Computed values

When TaNb6Sb [Pm-3, cubic] is calculated with r²SCAN, the average atomic basin volume of tantalum from Bader analysis is 19.8 Å3, the average atomic basin volume of niobium from Bader analysis is 17.3 Å3 and the average atomic basin volume of antimony from Bader analysis is 23.9 Å3. We ran r²SCAN on Ra4Cu2Sc2O9 [Fmmm] and found that its Cu–O nearest-neighbor distance is 1.81 Å, its Sc–O nearest-neighbor distance is 2.10 Å and its Ra–O nearest-neighbor distance is 2.78 Å.